Computed values

crystal	symmetry	system	method	remark	result
sapphire (Al₂O₃)	-	substitutional Li on the Al site (LiAl), in its lowest form at each charge	DD-r2SCAN	not checked against measurements	relaxation volume ΔV_rel of the 0 charge state 3.5 Å^3; slope of the defect formation energy versus biaxial strain in the (001) plane (tensile positive) for charge state 0 -157 meV/%; strain sensitivity of the defect formation energy under [100] uniaxial tensile stress, signed minimum over orientations (q = 0) -90 meV/%; dE_f/dε for uniaxial stress ∥ [100] (ε > 0 in tension, q = 0, max. over orientations) -13 meV/%
wurtzite GaN	P6₃mc, hexagonal	H interstitial paired with substitutional Al on the Ga site (Hᵢ–Al_{Ga}), in its lowest form at each charge	DD-r2SCAN	not checked against measurements	relaxation volume (charge state +1, electron reservoir at the VBM) 4.9 Å^3; charge-state +1 relaxation volume, Fermi level pinned to the conduction band edge 10.9 Å^3; strain derivative of the defect formation energy, dE_f/dε, for biaxial tension in the (001) plane, q = +1, EF at the VBM -86 meV/%; strain derivative of the defect formation energy for uniaxial stress along [100] (tensile strain positive), charge state +1, EF at the VBM, minimum over defect orientations -30 meV/%; maximum strain derivative of the defect formation energy over orientations, uniaxial tension along [100], charge state +1, Fermi level at the VBM -28 meV/%
polar orthorhombic HfO₂	Pca2₁, orthorhombic	Li interstitial (Liᵢ), in the lowest form on its migration path	HSE06 hybrid DFT	not checked against measurements	relaxation volume (charge state +1, electron reservoir at the VBM) 4.9 Å^3; charge-state +1 relaxation volume, Fermi level pinned to the conduction band edge 6.3 Å^3
3C-SiC	-	substitutional O on the C site (OC), in its lowest form at each charge	r2SCAN meta-GGA	not checked against measurements	relaxation volume (charge state +1, electron reservoir at the VBM) -0.8 Å^3; charge-state +1 relaxation volume, Fermi level pinned to the conduction band edge -1.3 Å^3; strain derivative of the defect formation energy, dE_f/dε, for biaxial tension in the (001) plane, q = +1, EF at the VBM 16 meV/%; formation energy change per unit tensile strain under [110] uniaxial stress, q = +1, EF at the valence band maximum 8 meV/%